First-principles data

In at the Mo Σ3 (111) symmetric tilt GB with [1-10] tilt axis (bcc), substituting for Mo 1.9 Å from the boundary plane, one solute atom per 0.69 nm² by DFT (r2SCAN) (remark: this method missed its lab check) => segregation energy from substitutional solution in bulk molybdenum (negative when the solute is bound) -0.58 eV
S at the coincidence interface between Mo(110) and bilayer graphene, substituting on the most compressed Mo site, one solute atom per 1.12 nm², matched at 16:22 surface cells, rotated by 6.2°, graphene strained by -0.1% and -2.6% by r2SCAN+rVV10 (remark: not checked against measurements; an idealized interface, with no sites tried inside the graphene) => segregation energy from substitutional solution in bulk molybdenum (negative when the solute is bound) -2.01 eV